[LDA] Ba2SH2 in P-3m1, Sb substituting for S, 1 in 6 (remark: doubtful: it includes the strain energy of another functional's geometry): ΔE_sub = 3.97 eV
[r2SCAN] (10-10) Zr2TiAl3 surface in P6_3/mmc, film 4.7 angstroms in thickness: average DOS within approximately ±0.2 eV of the Fermi level = 1.208 states/eV per atom
[PBEsol] SmRu2P2 in I4/mmm: average DOS within approximately ±0.4 eV of the Fermi level = 1.683 states/eV per atom, near-E_F spin polarization = 78.58 %, largest atomic spin magnetic moment = 5.536 μB
[PBEsol] Ir2Rh9Co in P4/mmm, B(i)^0 defect, 48-atom supercell (remark: not the ground state; doubtful: two programs disagree under PBEsol): M_tot per cell = 7.53 μB
[DSH] SrCa3Hf4O12 in Pm, P(O) defect (site 4 of 8), on 1 of 24 sublattice sites: calculated electronic gap between occupied and empty levels = 2.696 eV, M_tot per cell = 1 μB, largest atomic spin magnetic moment = 0.497 μB
[HSE06] (100) Mg2ScZn surface in I4/mmm, film 6.8 angstroms in thickness: calculated electronic band gap = 0.00 eV
[r²SCAN+D4] (010) Ba2BiSbO6 surface in C2/m, film 12.0 angstroms in thickness: calculated direct band gap = 2.236 eV
[optB88-vdW] PdGa3, (100) surface slab, film thickness ~8 Å: calculated electronic band gap = 0.00 eV
[LDA] (010) Be2ZnSe3 surface in Cc, film 16.9 angstroms in thickness: EA = 3.42 eV
[DD-PBE0] ilmenite magnesium metatitanate: calculated largest energy gap near the Fermi level = 5.842 eV, calculated electronic gap between occupied and empty levels = 5.842 eV [measured: band gap 3.7 eV (geikielite)]
[PBEsol] (11-20) ScPdSi surface in P-6m2, film 4.2 angstroms in thickness: γ_surf = 1.85 J m⁻²
[HISS+SOC] (001) CoGeTe surface in Pbca, film 11.0 angstroms in thickness (remark: doubtful: it includes the strain energy of another functional's geometry): γ_surf = 0.84 J m⁻²
[PBEsol] BaRh2Sb in R-3m: average DOS within approximately ±0.4 eV of the Fermi level = 0.511 states/eV per atom
[RPA@r²SCAN] AlB4N4P in Cm: E_form = -0.82 eV per atom
[TASK] wurtzite zinc(II) selenide, Sn(Zn) defect, on 1 of 18 sublattice sites: calculated largest energy gap near the Fermi level = 1.653 eV, calculated electronic gap between occupied and empty levels = 1.653 eV [measured: undoped ZnSe (wurtzite, P63mc): band gap 2.8 eV (0 K, direct)]
[vdW-DF] SrV3O7 in Pmmn: largest atomic spin magnetic moment = 0.991 μB